The (11-20) face of Ni3Cu3Al2 [R-3m] (film thickness 4.1 Å) was studied in DFT-PBE, where its density of states within about 0.2 eV of the Fermi energy equals 0.756 states/eV per atom.
The (0001) face of silver arsenide (Ag3As) [P6_3/mmc] (film thickness 4.8 Å) was studied in DFT-PBE, where its density of states within about 0.2 eV of the Fermi energy equals 0.335 states/eV per atom.
Within DFT (r2SCAN), B2 ScRu [Pm-3m] is found to have a density of states within about 0.2 eV of the Fermi energy of 0.781 states/eV per atom and an average Fermi velocity of 5.975 10⁵ m/s.
Within PBE+D3(BJ), a sheet of 4Hb-TaSe2 [P63/mmc] (2 layers) is found to have a density of states within about 0.2 eV of the Fermi energy of 0.671 states/eV per atom.
A (110) film of CoAl (about 10 Å thick, with Ti for the outermost Al) was studied in r²SCAN+rVV10, where its density of states within about 0.2 eV of the Fermi energy equals 0.937 states/eV per atom.
Within PBE+D3(BJ), a sheet of TiSnSe4 [P2/m] (1 layer) is found to have a density of states within about 0.2 eV of the Fermi energy of 0.213 states/eV per atom.
The (110) face of bcc molybdenum (film thickness 13.4 Å) was studied in DFT (r2SCAN), where its density of states within about 0.2 eV of the Fermi energy equals 0.733 states/eV per atom.
Within rev-vdW-DF2, a free-standing 2D crystal of CoSb2Te4 [R-3m] (1-layer) is found to have a density of states within about 0.2 eV of the Fermi energy of 0.431 states/eV per atom, a spin polarization near the Fermi level of 63.43 % and a maximum atom-resolved spin moment of 0.828 Bohr magnetons.
A (100) film of ZrTiSi2 (about 10 Å thick (on the ordered crystal's own axes), with Hf for the outermost Zr) was studied in DFT-PBE, where its density of states within about 0.2 eV of the Fermi energy equals 0.564 states/eV per atom.
The (0001) face of hexagonal close-packed lead (film thickness 14.6 Å) was studied in DFT-PBEsol, where its density of states within about 0.2 eV of the Fermi energy equals 0.687 states/eV per atom.
The (100) face of YMn2GeC [Cmcm] (film thickness 5.6 Å) was studied in DFT-PBEsol, where its density of states within about 0.2 eV of the Fermi energy equals 0.657 states/eV per atom and its spin polarization near the Fermi level equals -8.12 %.
Within DFT (LDA), B2 AlRu [Pm-3m] is found to have a density of states within about 0.2 eV of the Fermi energy of 0.768 states/eV per atom and an average Fermi velocity of 5.724 10⁵ m/s.